Within r2SCAN+rVV10 shifted to the HSE06 gap, rhombohedral Br1 F1 I1 Pu1 [R3m, no. 160] is found to have a refractive index extrapolated to infinite wavelength of 1.99, an ion-clamped dielectric constant of 3.96, an optical constant n at 589 nm of 2.06, a birefringence Δn at long wavelengths of 0.017, a birefringence Δn at 589 nm of 0.026 and an energy at which direct absorption first reaches 1 per micrometre of 2.69 eV.
Within r2SCAN+rVV10 shifted to the HSE06 gap, SnGeSe2 [Pmc21] is found to have a refractive index extrapolated to infinite wavelength of 3.72, an ion-clamped dielectric constant of 13.8, an optical constant n at 589 nm of 5.32, a birefringence Δn at long wavelengths of 0.137, a birefringence Δn at 589 nm of 1.021 and an energy at which direct absorption first reaches 1 per micrometre of 1.52 eV.
Within r2SCAN+U shifted to the HSE06 gap, monoclinic MgMnCm2O6 [P2_1/c, no. 14] is found to have a refractive index extrapolated to infinite wavelength of 2.22, an ion-clamped dielectric constant of 4.94, an optical constant n at 589 nm of 2.29, a birefringence Δn at long wavelengths of 0.021, a birefringence Δn at 589 nm of 0.024 and a reciprocal dispersive power of 24.
Within r2SCAN+rVV10 shifted to the HSE06 gap, orthorhombic C6H5N3O2 [P2_12_12_1, no. 19] is found to have a refractive index extrapolated to infinite wavelength of 2.02, an ion-clamped dielectric constant of 4.10, an optical constant n at 589 nm of 2.32, a birefringence Δn at long wavelengths of 0.423, a birefringence Δn at 589 nm of 0.656 and a reciprocal dispersive power of 2.5.